DFT results

Bi2O2Te(101) [I4/mmm] with a Nb(110) [Im-3m] overlayer; r2SCAN+rVV10 (remark: this method failed a lab check: work of separation); work of separation 3.30 J/m²
La2SiO5(10-1) [P2_1/c] with a Ca2Si(001) [Pnma] overlayer; r2SCAN+rVV10; work of separation 1.10 J/m²; shortest distance across 2.27 Å; interface dipole 0.119 eV
YSF(10-10) [P6_3/mmc] with a Li3P(10-11) [P6_3/mmc] overlayer, lattice match 2; r2SCAN+rVV10; work of separation 0.751 J/m²; shortest distance across 1.99 Å; interface dipole -1.04 eV
TiO2(100) [P4_2/mnm] with a MgSb2O6(001) [P4_2/mnm] overlayer, lattice match 2; r2SCAN+rVV10; work of separation 1.15 J/m²; shortest distance across 1.87 Å; interface dipole -0.314 eV
CoPt(100) [P4/mmm]/HfO2(100) [P4_2/nmc] Schottky contact; r2SCAN+rVV10 with HSE06 band edges (remark: this method failed a lab check: a barrier's change between two metals on one substrate); electron barrier 2.41 eV; hole barrier 3.89 eV
Y2SiO5(10-1) [C2/c] with an YNiBi(100) [F-43m] overlayer; r2SCAN+rVV10; work of separation 1.37 J/m²; shortest distance across 1.93 Å; interface dipole 0.600 eV
Fm-3m Pt(110) on Pnma NdRhO3(100); r2SCAN+rVV10 (remark: this method failed a lab check: work of separation); work of separation 2.68 J/m²
GeTe(100) [Fm-3m] with a ScAuSn(100) [F-43m] overlayer; r2SCAN+rVV10; work of separation 0.962 J/m²; shortest distance across 2.65 Å; interface dipole -0.276 eV